Q: What does HSE06 give for ordered Hf0.25Zr0.75O2 in C222 (+1.5% biaxial strain in the (001) plane)?
A: The calculated energy band gap is 5.6 eV.

Q: What does PBEsol give for Ti2NbVO8 (titanium niobium vanadium oxide) in Cm?
A: The calculated energy band gap is 0.0 eV.